Simulation summary

rev-vdW-DF2 on r2SCAN+rVV10 geometries run on SnO₂ in non-crystalline form, reaction Sn-O + H2 → Sn-H + H-O of one molecule with one Sn-O bond, at one typical bond (remark: the same calculation in r2SCAN+rVV10 missed its lab check on reaction energies; a learned potential made the glass; the search is unsure in glasses with a metal; reducing the cations instead may be far more favourable; many such bonds gave no path; the attacked bond doesn't fully break) finished: reaction energy ΔE referenced to the isolated molecule and the bare glass, negative if favorable = 1.04 eV
optB88-vdW//rev-vdW-DF2 run on loss of one H atom from adsorbed H₂O₂ to the Pt(111) surface, leaving OOH* and H* (remark: not checked against measurements) finished: reaction energy for separately adsorbed reactants and products = 0.22 eV
optB88-vdW//rev-vdW-DF2 run on the reaction AlH2* → AlH* + H* on Al-terminated Ni2Al3(10-11) (remark: this method puts whole depositions too far uphill) finished: reaction energy for separately adsorbed reactants and products = -0.22 eV
r2SCAN+rVV10 run on TiO₂ in non-crystalline form, reaction Ti-O + H2S → Ti-SH + H-O of one molecule with one Ti-O bond, for one 1.88 Å Ti–O bond chosen for its low-energy transition state, attacked Ti coordinated by 6 O, leaving O by 3 Ti, Ti–O–Ti angles 94° and 131° to that bond (remark: this method missed its lab check on reaction energies; a learned potential made the glass; other bonds change too; the search is unsure in glasses with a metal; the attacked bond doesn't fully break; includes a lasting rearrangement of the glass) finished: reaction energy ΔE referenced to the isolated molecule and the bare glass, negative if favorable = 0.26 eV
r2SCAN on r2SCAN+rVV10 geometries run on Zr₂Al₂O₇ in non-crystalline form, reaction Al-O + HCl → Al-Cl + H-O of one molecule with one Al-O bond, lowest of all such bonds tested (remark: the same calculation in r2SCAN+rVV10 missed its lab check on reaction energies; a learned potential made the glass; the search is unsure in glasses with a metal; the attacked bond doesn't fully break) finished: reaction energy ΔE referenced to the isolated molecule and the bare glass, negative if favorable = 0.27 eV
r2SCAN+rVV10//rev-vdW-DF2 run on transfer of the acac ligand from Ir(acac)* to O*, forming Ir* and CH₃C(O)₂CHC(CH₃)O* on iridium (100), acac: acetylacetonate (remark: this method puts whole depositions too far uphill) finished: reaction energy for separately adsorbed reactants and products = 0.44 eV
optB88-vdW//rev-vdW-DF2 run on the reaction BH3* → BH2* + H* on Mo(321) precovered with 16.2 B per nm², 1.11 nm² cell (remark: not checked against measurements; the search may have missed a lower arrangement of the layer) finished: reaction energy for separately adsorbed reactants and products = 0.06 eV
r2SCAN+rVV10//rev-vdW-DF2 run on reaction Al(CH3CH(CH2)CH3)(Cp)* → Al(CH3CH(CH2)CH3)* + (Cp)* on Al/Cu-terminated θ-CuAl2(101) (remark: this method puts whole depositions too far uphill) finished: reaction energy for separately adsorbed reactants and products = -0.21 eV
PBE0-D3(BJ) on r2SCAN+rVV10 geometries run on Na₂Si₂O₅ in non-crystalline form, reaction Na-O + H2 → Na-H + H-O of one molecule with one Na-O bond, at one 2.41 Å bond picked for a low transition state, with the attacked Na bonded to 4 O, and the leaving O to 1 Si and 4 Na at angles of 76°, 89°, 112° and 137° to the bond (remark: the same calculation in r2SCAN+rVV10 missed its lab check on reaction energies; a learned potential made the glass; other bonds change too; the search is unsure in glasses with a metal) finished: reaction energy ΔE referenced to the isolated molecule and the bare glass, negative if favorable = 1.21 eV
r2SCAN+rVV10//rev-vdW-DF2 run on the reaction H2* → 2 H* on Si-terminated Mo5Si3(110) (remark: not checked against measurements) finished: reaction energy for separately adsorbed reactants and products = -1.17 eV
r2SCAN+rVV10//rev-vdW-DF2 run on dissociation of adsorbed Si₃H₈ into adsorbed SiH₃SiH₂ and SiH₃ on the Si-terminated (111) surface of C54 TiSi₂ carrying 4.4 CH₃CH(CH₃)O per nm², periodic surface cell of 1.36 square nanometres (remark: not checked against measurements; the surface itself rearranges; the layer rearranges into a lower form than its reference; an adsorbed state may be short-lived; it may split as it lands; the layer rearranges into a higher form than its reference, and a lower one may exist; the layer has a lower arrangement that the search missed; the search may have missed a lower arrangement of the layer) finished: reaction energy for separately adsorbed reactants and products = 1.24 eV
r2SCAN+rVV10 run on amorphous HfSiO4, reaction Si-O + HCl → Si-Cl + H-O of one molecule with one Si-O bond, mean over 3 typical bonds (remark: this method missed its lab check on reaction energies; a learned potential made the glass; the search is unsure in glasses with a metal; many such bonds gave no path; at some sites the attacked bond doesn't fully break) finished: reaction energy ΔE referenced to the isolated molecule and the bare glass, negative if favorable = 1.12 eV